At the DFT (r2SCAN) level, Na3VO3Se (R3c, No. 161) shows an energy separation between the two highest valence bands of 0.00 eV.
According to r2SCAN+U, V6O11 (P-1, No. 2) has a density-of-states mass of conduction electrons of 5.6 m_e, a conduction band effective density of states N_c at 300 K of 3.3e+20 per cm³, an energy difference from the first conduction band to the next with the same spin of 0.00 eV, an energy separation to the opposite-spin conduction band minimum of 0.81 eV, an effective mass of holes of 5.4 m_e and a hole DOS effective mass of 5.0 m_e.
At the DFT (r2SCAN) level, Y4Se3S (Pm-3m) shows an incompressibility of 88 GPa.
According to hybrid DFT (HSE06), Y5GaS4 (I4/m, No. 87) has a calculated energy gap of 0.00 eV.
At the r2SCAN+rVV10 shifted to the HSE06 gap level, Cs3Hg2Cl2F5 (I4/mmm, No. 139) shows an absorption threshold for vertical transitions at α = 1 μm⁻¹ of 4.37 eV, a calculated absorption onset energy minus bandgap of 1.34 eV, an absorption threshold for vertical transitions at α = 10 μm⁻¹ of 4.77 eV, a direct-transition absorption coefficient α(589 nm) of 0.00 per μm and an ideal solar cell efficiency η (thickness L = 0.5 μm, direct absorption) of 0.0 %.
At the DFT (r2SCAN) level, Cs2KRh(CN)6 (P2_1/c, No. 14) shows a bulk-to-shear modulus ratio of 3.06, a v_l of 2.96 km/s, a shear sound velocity of 1.41 km/s, a mean acoustic wave velocity of 1.59 km/s, a T_D of 168 K and a minimum lattice thermal conductivity of 0.41 W/m·K.
At the r2SCAN+rVV10 level, C12H10CoN8 (P-1) shows an effective hole mass parallel to a of 4.1 m_e.
According to DFT (r2SCAN), LaPd2B2C (I4/mmm, No. 139) has a mean Bader charge on lanthanum atoms of 1.71 e, a mean Bader charge on palladium atoms of -0.40 e, a mean Bader charge on boron atoms of 0.77 e and a mean Bader charge on carbon atoms of -2.45 e.